First-principles data

1. CO on fluorinated rutile SnO<sub>2</sub>(110) (4.7 terminal F and 4.7 bridging F per nm²), coverage 0.78 per nm², intact: rev-vdW-DF2//r²SCAN+rVV10 (remark: not checked against measurements; depends on the slab's thickness) adsorbate binding energy E<sub>b</sub> (more negative = stronger binding) -0.18 eV
2. Al_Co at the Σ11 (113)[1-10] symmetric tilt grain boundary in CaF2-type CoSi<sub>2</sub>, one solute atom per 0.94 nm²: PBEsol (remark: not checked against measurements; the fracture surfaces are metastable) Rice-Wang strengthening energy per solute atom (positive = strengthening, negative = embrittling), solute left at its as-cleaved site -1.25 eV
3. an isolated pair of neutral Ir and Pt atoms, lowest electronic state found: scalar-relativistic r²SCAN E(HOMO) at a distance of 1 Å -5.48 eV, E(HOMO) at a distance of 1.1 Å -5.26 eV, E(HOMO) at a distance of 1.2 Å -4.72 eV, E(HOMO) at a distance of 1.3 Å -4.24 eV, E(HOMO) at a distance of 1.4 Å -3.77 eV, E(HOMO) at a distance of 1.5 Å -4.23 eV
4. near-interface Ga dangling bond backed by three N, SiO<sub>2</sub> on the polar faces of GaN, 0.7 Å into the GaN from interface 1, the Ga face, (0001), of GaN against SiO2, total charge 0, reaction: Ga• + H2O → Ga-OH + H: r2SCAN (remark: one path at one site in one model; the released atom ends up bonded, not free; more than one step, with one saddle converged; not checked against measurements) activation barrier in the forward direction 1.69 eV
5. M-phase (P21/c) HfO<sub>2</sub> (011) film with 8 layers of metal ions and vacuum on both sides, with 5 H2O taken up on each face per 37 Å² cell: PBEsol on r²SCAN+rVV10 geometries (remark: the same calculation in r2SCAN+rVV10 missed its lab check) surface energy (mean of both faces, relative to the crystal and free H2O at 0 K) -0.89 J/m2, reaction energy per H<sub>2</sub>O taken up by the bare film (negative if exothermic) -1.175 eV
6. aqueous-phase scission of the gallium–antimony bond in GaCl<sub>2</sub>(H<sub>2</sub>O)-SbH<sub>2</sub> (a molecular model for GaSb) by HBr, 3 further explicit waters, etchant at 1 mol/L, its parts already together, a path on which the metal first binds the new group: B3LYP-D4/C-PCM (remark: this method missed its lab check; the metal has fewer neighbors than in many solids, so may react far more easily than its film; the metal may hold too few waters; ωB97M-V's barriers on metals are below measured ones) G(top) − G(bottom) at 25 °C for the two points that set the ωB97M-V barrier 69.6 kJ/mol
7. exchange reaction Ti(CH<sub>3</sub>)Cl<sub>3</sub>(g) + Si<sub>2</sub>H<sub>6</sub>(g) → TiH(CH<sub>3</sub>)Cl<sub>2</sub>(g) + SiH<sub>3</sub>SiH<sub>2</sub>Cl(g): transition-state theory with Eckart tunneling on CCSD(T)//ωB97X-D3(BJ) (remark: not checked against measurements; its basis overbinds saddles with such heavy atoms, so the barrier is probably too low) log10 of the high-pressure-limit rate constant (cm³ molecule⁻¹ s⁻¹) at 100 °C -30.8, log10 of the high-pressure-limit rate constant (cm³ molecule⁻¹ s⁻¹) at 200 °C -27.4, log10 of the high-pressure-limit rate constant (cm³ molecule⁻¹ s⁻¹) at 300 °C -25.1, log10 of the high-pressure-limit rate constant (cm³ molecule⁻¹ s⁻¹) at 400 °C -23.6
8. Zn-Zr co-doped wurtzite Al<sub>0.75</sub>Sc<sub>0.25</sub>N with 8.33% Zn and 8.33% Zr on the cation sites, stress-free, one quasi-random Al28Sc12Zr4Zn4N48 cell: HSE06 longitudinal acoustic velocity along c (open circuit) 8.22 km/s
9. β-Si<sub>3</sub>N<sub>4</sub>(0001) with surface densities of 6.0 nm⁻² for NH<sub>2</sub> and 6.0 nm⁻² for NH, band of the C-H stretch of CH3 bonded to N (the 2nd highest in wavenumber of 3 such; one mode per cell) at the reacting site after the step N-H* + HfCp(NMe2)3 → N-Hf(C5H5)(NMe2)2* + HNMe2, 1.5 nm² cell: PBEsol (remark: not checked against measurements; the product may have lower forms; rough, from few k-points) sum of the two in-plane components of the infrared intensity per cell 15 km/mol
10. the gas-phase reaction AlF3 + H2S → AlF2(SH) + HF: CCSD(T)//PBE0-D3(BJ) (remark: not checked against measurements; the saddle lies below the separated products; the barrier from the reactants' complex may be much higher) enthalpy of activation, ΔH‡, at T = 298 K for a single step, with separated reactants as the zero of enthalpy 9.3 kJ/mol
11. Si(110) surface with each topmost Si atom bonded to one H atom, etch step (*Si)(*SiH)SiCl2 + HCl(g) → (*SiH)SiCl3 + *SiH (HCl breaking the Si-Si back bond; once the site has reacted with 1 HCl), 1.25 nm² cell: RPBE//r²SCAN+rVV10 (remark: r2SCAN+rVV10 missed its lab check on barriers) activation energy from the adsorbed state 1.39 eV, ΔE<sub>TS</sub> vs. isolated reactants 1.42 eV, activation energy of the reverse reaction 3.31 eV
12. amorphous InGaZnO<sub>4</sub>, In atom (neighbours O at 2.11, 2.12, 2.20 and 2.24 Å; H at 1.78 Å; nearest metal Zn at 3.01 Å; 1.78 Å from the defect) at an O vacancy holding one H (charge -1; as H on metal; the missing O was bonded to 2 In and 1 Zn; nearest metals In at 2.0 Å, In at 2.1 Å, Zn at 2.4 Å, Ga at 2.8 Å and Ga at 2.9 Å): LAK ΔSCF on r²SCAN geometries (remark: not checked against measurements; a learned potential made the glass; metals trap two of the electrons, and in HSE06 such forms are almost never as stable as charge +1; without the cell's charged background, about 0.2 eV higher per unit of positive charge) XPS chemical shift ΔE<sub>b</sub> of the In 3d level relative to its mean in the defect-free film 0.20 eV
13. stack of monoclinic HfO2(001) on amorphous SiO2, interface 1: HISS (remark: one small model of the interface; the same calculation in HSE06 missed its lab check) valence band offset (VBM of monoclinic HfO2 less that of amorphous SiO2) 0.62 eV, conduction band offset (CBM of amorphous SiO2 less that of monoclinic HfO2) 1.41 eV
14. intermediate in the gas-phase exchange of ligands between SiCl<sub>4</sub> and AlH(CH<sub>3</sub>)<sub>2</sub> to give SiHCl<sub>3</sub> and Al(CH<sub>3</sub>)<sub>2</sub>Cl, singlet, with both the old and the new bonds: ωB97M-V//ωB97X-D3(BJ) (remark: not checked against measurements) ΔH_298 with respect to the isolated reactants -4.9 kJ/mol
15. SiH2CH3 adsorbed on Si-terminated HfSi(210) (axes b < c < a): rev-vdW-DF2 shortest silicon-silicon bond from adsorbate to surface 2.35 Å, d<sub>min</sub>(Si–Hf), adsorbate Si to surface Hf 2.76 Å, d<sub>min</sub>(H–Hf), adsorbate H to surface Hf 2.07 Å, C–H bond length in the adsorbate 1.10 Å, C–Si bond length in the adsorbate 1.88 Å, maximum Si-H bond length within the adsorbate 1.59 Å
16. aqueous-phase oxidation of Si(SiH<sub>3</sub>)<sub>2</sub>(OH)-SiH<sub>3</sub> (a model cluster for silicon) by HO<sub>2</sub>⁻ at the Si-Si bond, 3 further explicit waters, etchant at 1 mol/L, multistep oxidation: ωB97M-V/SMD//B3LYP-D4 (remark: this method missed its lab check) effective activation Gibbs energy at 25 °C (maximum rise above the lowest preceding minimum, reactants included) 30.6 kJ/mol, decadic logarithm of the Eyring–Polanyi rate per bond in s⁻¹ at 25 °C with etchant at 1 mol dm⁻³ 7.4, log_10 of the second-order transition-state theory rate constant per bond in M⁻¹ s⁻¹ (25 °C, dilute limit) 9.9